Compound  Symmetry  Case  Theory  Result
Cu2Al3  #164  Pd(Cu) center, substitution level 1/12  r2SCAN  unit cell dimension a 4.122 Å; unit cell dimension c 4.983 Å; avg. dopant–NN distance (11 neighbors) 2.636 Å; volumetric strain based on volume per atom 0.933 %
VW2Si6  #71  -  PBEsol  average DOS within approximately ±0.2 eV of the Fermi level 0.303 states/eV per atom